First-principles data

Calculations on a sheet of PbSe in Cmcm (4 layers) with rev-vdW-DF2 yield an electron affinity of 3.74 eV. In the lab, PbSe (Fm-3m) shows an electron affinity of 4.2 eV.

With PBEsol, we obtain for a (1 0 0) slab of Cd3SeS2 in Imm2, #44 (6.3 Å thin film) an electron affinity of 4.13 eV.

Calculations on a (0 0 1) slab of rutile magnesium difluoride in P42/mnm, #136 (4.6 Å thin film) with PBEsol yield an electron affinity of 1.84 eV.

Calculations on a (11-20) slab of Mg3ZnO4 in R-3m, #166 (6.0 Å thin film) with r²SCAN yield an electron affinity of 2.93 eV.

Calculations on a (11-20) slab of Si2CGe in P3m1, #156 (3.4 Å thin film) with r²SCAN yield an electron affinity of 4.21 eV.

Calculations on a (0 1 0) slab of Sc4AlN5 in Immm, #71 (8.9 Å thin film) with vdW-DF-cx yield an electron affinity of 3.24 eV.

Calculations on a (1 0 0) slab of SnSi2CGe2 in Imm2, #44 (3.8 Å thin film) with PBEsol yield an electron affinity of 4.06 eV.

With r2SCAN+D3(BJ), we obtain for a 2D sheet of CdCl2 (cadmium dichloride) in R-3m, #166 (1 layer thick) an electron affinity of 3.68 eV.

Calculations on a (1 1 0) slab of Na2PS3 in C2/m, #12 (11.1 Å thin film) with PBE yield an electron affinity of 2.12 eV.

With PBE, we obtain for a (11-20) slab of In2GaP2Sb in P3m1, #156 (4.3 Å thin film) an electron affinity of 3.68 eV.

Calculations on a 2D sheet of Sc2Se2Te in R-3m, #166 (3-layer) with HSE06 yield an electron affinity of 4.43 eV.

Calculations on Se-site P (P_Se) in a sheet of In2SeS (1 out of 9) with r²SCAN (remark: doubtful) yield an electron affinity of 5.64 eV.

With PBEsol, we obtain for a (1 1 0) slab of zinc-blende gallium monophosphide (5.8 Å thin film) an electron affinity of 5.09 eV. When it is measured, the electron affinity is 3.45 eV (single crystal, (110) face, cleaved surface, approximate preliminary value, photoemission).

With PBEsol, we obtain for a (11-20) slab of ZrSiC2 in R3m, #160 (8.2 Å thin film) an electron affinity of 2.99 eV.

Calculations on a (11-20) slab of LiNbO3-type magnesium metasilicate (9.8 Å thin film) with PBE yield an electron affinity of 3.06 eV.

Calculations on a 2D sheet of SrBiS2F in P4/nmm, #129 (1 layer thick) with HSE06@PBE yield an electron affinity of 4.12 eV.